{"formula": "amorphous HfO₂ film surface with an areal OH density of 6.7/nm²", "case": "reaction O-[C5H10F3Si]* + Hf(NMe2)4 → O-Hf(NMe2)3* + [C5H10F3Si]NMe2 (Hf(NMe2)4 = tetrakis(dimethylamido)hafnium) at a full inhibitor layer of (dimethylamino)dimethyl(3,3,3-trifluoropropyl)silane (bound by SiMe2(C2H4CF3)(NMe2) + H* → SiC5H10F3* + C2H7N; 1.7 per nm²), simulation cell cross-section 1.19 nm²", "xc": "r2SCAN+rVV10", "remark": "not checked against measurements; one patch of a glass that a learned potential made; other bonds change too", "reaction energy (from the separated reactants to the adsorbed products) [eV]": -0.72}